DFT results

DD-RSH-CAM run on wurtzite BeO (P63mc, no. 186), Pt(i) finished: shortest Pt–Be separation, defect charge -4 = 2.02 Å